DFT results

According to ωB97X-D3(BJ), the reactant complex of the gas-phase reaction MoO2(acac)2 + C6H5OH → MoO2(OC6H5)(acac) + Hacac (singlet; second reactant: a molecular model of a phenolic hydroxyl; surface modeled: an oxidised carbon mask, or a resist; Hacac: acetylacetone (enol), acac: acetylacetonate) has a d(H–O) for the bond formed by the reaction of 2.81 Å and a Mayer bond order of the H–O bond formed in the reaction of 0.00.